Computed values

When P42/mnm RuO2(100) on P63/mcm Zr5Si3(10-10) is calculated with r²SCAN+rVV10, the interfacial work of separation is 6.41 J m-2, the shortest nearest-neighbour distance across the interface is 1.73 Å and the contact potential difference is 2.04 eV.

When a film of InGaN2(100) [wurtzite (11-20)] on ZnO(11-20), lattice match 2 is calculated with r²SCAN+rVV10, the interfacial work of separation is 3.42 J m-2, the shortest nearest-neighbour distance across the interface is 1.93 Å and the interface dipole Δ is 0.595 eV.

When F-43m CdS(110) on Pbam Ca2SnO4(010) is calculated with r²SCAN+rVV10, the interfacial work of separation is 1.44 J m-2, the shortest nearest-neighbour distance across the interface is 2.22 Å and the interface dipole Δ is 2.29 eV.

We ran r²SCAN+rVV10 on Fm-3m LiF(100) on I4/mmm SnF4(001) and found that its interfacial work of separation is 0.204 J m-2, its shortest nearest-neighbour distance across the interface is 2.21 Å and its interface dipole Δ is 0.217 eV.

We ran r²SCAN+rVV10 on Cr(110) on TiAl-ended Ti3AlC(001) (antiperovskite structure) and found that its interfacial work of separation is 3.33 J m-2, its work of adhesion (capped at twice the metal surface energy) is 3.33 J m-2, its Young's contact angle is 86.5 deg and its interfacial separation is 2.26 Å.

We ran r²SCAN+rVV10 on a film of TaNi3(100) on AlSb(111)B, lattice match 3 (remark: this method failed a lab check: work of separation) and found that its interfacial work of separation is 2.64 J m-2.

When a film of Ni2Ge(100) on SrO(100) is calculated with r²SCAN+rVV10 (remark: this method failed a lab check: work of separation), the interfacial work of separation is 1.46 J m-2.

We ran r²SCAN+rVV10 on a film of MgCl2(0001) on GaSb(110) and found that its interfacial work of separation is 0.139 J m-2, its shortest nearest-neighbour distance across the interface is 3.64 Å and its interface dipole Δ is -0.0530 eV.